Calculations on interstitial O<sub>2</sub> in an amorphous In–Ga–Zn oxide with atomic ratio In:Ga:Zn = 1:3:2 (void-adjacent site whose q = 0 configuration is triplet O<sub>2</sub> with neither O metal-bound) with r²SCAN (remark: a learned potential made the glass; not checked against measurements, and a related check on crystals missed; one site in one model) yield a defect correlation energy U_eff of 0.32 eV.
With r2SCAN molecular dynamics, we obtain for the recoil ejection of F from the surface of fluorinated rutile SnO2(110), with 4.7 terminal F and 4.7 bridging F per nm² (outward normal impulse on an outermost fluorine atom bound to 1 surface tin atom, recoil energy 4.687 eV, one trajectory in a 1.29 nm² simulation cell at 0 K) a maximum force opposing ejection of the F atom of 3.72 eV/Å, a F height change z − z<sub>0</sub> at the peak restoring force of 0.53 Å, an angle between the flight direction and the surface normal as the F comes clear of 0 deg, an in-plane kinetic energy of F on leaving the surface of 0.00 eV, a slab kinetic energy as the F atom clears the surface of 0.14 eV and a max. displacement in the slab as the F gets clear of 0.28 Å.
With HSE, we obtain for the Y<sub>Hf</sub>-Al<sub>Hf</sub> complex in ordered Hf<sub>0.5</sub>Zr<sub>0.5</sub>O<sub>2</sub> in Pc, monoclinic (polar orthorhombic phase, Hf and Zr in alternate (001) planes, charge -1, spin 1/2, about C1 symmetry, nucleus: Zr with 7 O at 2.06 to 2.33 Å, 3.62 Å from the atom with the most spin) (remark: this charge is never the stable one; the isotropic part is numerically unsure by about 3 MHz; the isotropic part lacks core polarization) a ⁹¹Zr hyperfine interaction tensor eigenvalue closest to zero of 1.43 MHz, a ⁹¹Zr principal hyperfine coupling constant of intermediate magnitude of 2.63 MHz and a ⁹¹Zr principal hyperfine coupling constant of largest magnitude of 2.85 MHz.
With HSE06-D3(BJ)//r2SCAN+rVV10, we obtain for the reaction O-H* + GeBr4 → O-GeBr3* + HBr (first ligand exchange) on hydroxylated HfO<sub>2</sub>(-111) of the monoclinic phase, with 2.3 terminal and 2.3 bridging OH groups per nm² (calculated in a cell of 1.31 square nanometers) a theoretical thin-slab band gap including surface states before the reaction of 5.93 eV, a position of the slab's highest filled level on the vacuum scale prior to the reaction step of -7.75 eV and an E<sub>LUMO</sub> of the slab vs. vacuum (before the step) of -1.82 eV.
With RPBE//r2SCAN+rVV10, we obtain for the ligand transfer F* + Zn(CH3)2 → CH3* + ZnF(CH3), which hands CH3 to a top Zr atom (originally bonded to 6 F) on ZrF<sub>4</sub> (β polymorph), (-111) surface (simulation cell with a 1.80 nm² cross-section parallel to the surface) (remark: not checked against measurements) a reactant adsorption energy before reaction (negative means binding) of 0.32 eV, an energy of reaction between the separated reactants and the separated products of 1.40 eV, an energy of the adsorbed products relative to the separated reactants, before desorption of 1.13 eV and a desorption energy of the product molecule of 0.27 eV.
Calculations on an unsupported 1.32-nm-thick nanosheet with (100) faces, made of tantalum nitride TaN in Fm-3m, cubic (6 atomic layers thick, [011] transport direction, T = 300 K) with PBEsol on rescaled r2SCAN geometries (remark: not checked against measurements) yield a conductance per unit width in the ballistic limit (Fermi energy shifted by -0.2 eV) of 22.0 G₀/nm, a conductance per unit width in the ballistic limit (Fermi energy shifted by -0.1 eV) of 21.6 G₀/nm, a conductance per unit width in the ballistic limit (Fermi energy shifted by +0.1 eV) of 20.6 G₀/nm and a conductance per unit width in the ballistic limit (Fermi energy shifted by +0.2 eV) of 20.4 G₀/nm.
Calculations on the Ga<sub>Zn</sub>-Ag<sub>Zn</sub> complex in zinc oxide ZnO (charge +1, spin 1/2, about C1 symmetry, nucleus: O with 3 Zn at 1.97 to 1.99 Å and 1 Ag at 2.15 Å, 2.15 Å from the atom with the most spin) with DD-PBE0 on HSE06 geometries yield a ¹⁷O hyperfine coupling (A<sub>xx</sub> + A<sub>yy</sub> + A<sub>zz</sub>)/3 of -49.7 MHz, a ¹⁷O dipolar hyperfine coupling T (A∥ = a<sub>iso</sub> + 2T) of -35.9 MHz, an electric quadrupole interaction constant eQV_zz/h of O-17 of -3.61 MHz and an integrated spin magnetization in the atom's Voronoi volume of 0.215 electrons.
With r2SCAN-D4/SMD//B3LYP-D4, we obtain for the aqueous reaction H3PO4 + Zn(OH)(SeH)(H2O)2 → Zn(OH)(OP(O)(OH)2)(H2O)2 + SeH2 (purely implicit solvation in pure water, undissociated molecules at 1 M) (remark: checked against only a few measurements) a free-energy change ΔG from reactants to products at 25 °C of -9.5 kJ/mol.
Calculations on an O atom (of a hydroxyl; neighbours Ga at 2.01 Å (which has 4 O), Ga at 2.01 Å (3 O); H at 0.970 Å; 0.97 Å from the defect) at interstitial H (charge -1; as a hydroxyl; nearest metals Ga at 2.4 Å, Ga at 2.5 Å, Ga at 2.6 Å, Ga at 3.1 Å and Ga at 3.2 Å) in amorphous GaZnO_x (Ga/Zn = 5/1) with LAK on r2SCAN geometries (remark: such values missed their lab check; a learned potential made the glass; metals trap two of the electrons; includes a lasting rearrangement of the glass) yield a ¹⁷O quadrupole coupling C_Q (eQV_zz/h) of -7.00 MHz and a quadrupolar asymmetry parameter η<sub>Q</sub> of 0.37.
With HSE06 on r2SCAN geometries, we obtain for an O atom (bonded to 3 In and 1 Zn; 3.06 Å from the defect) at two interstitial H from a split H2 (charge 0; as one H on metal and a hydroxyl; the metals nearest to either H are Zn at 1.6 Å, Zn at 2.4 Å, Zn at 2.4 Å, Zn at 2.5 Å and In at 2.6 Å) in amorphous InZnO_x (In/Zn = 1/2) (remark: such values missed their lab check; a learned potential made the glass) a ¹⁷O quadrupole coupling C_Q (eQV_zz/h) of 2.77 MHz.
With HSE, we obtain for Ce<sub>Si</sub> in ZrSiO<sub>4</sub> in I4<sub>1</sub>/amd, tetragonal (remark: a charge may not be stable; not checked against measurements) an E<sub>ZPL</sub> (hole capture, initial charge -1) of 4.57 eV, a reorganisation energy λ for hole capture by a centre of charge -1 of 1.16 eV, an average phonon energy ⟨ħω⟩ for hole trapping at a defect of charge -1 of 79 meV, a lower bound on the HR factor for hole capture at charge -1 of 14.7, a classical barrier for nonradiative hole capture in charge state -1 of 2.51 eV and a PL peak position for radiative hole capture by the -1 charge state of 3.41 eV.
With G0W0@ωB97X-D3(BJ)//ωB97X-D3(BJ), we obtain for gaseous GeF(dmamp) (name: (1-dimethylamino-2-methyl-2-propoxo)fluorogermanium) a binding energy of occupied level 19 counted down from the HOMO, degenerate levels counted once of 16.9 eV, a binding energy of occupied level 20 counted down from the HOMO, degenerate levels counted once of 17.9 eV and a binding energy of occupied level 21 counted down from the HOMO, degenerate levels counted once of 18.5 eV.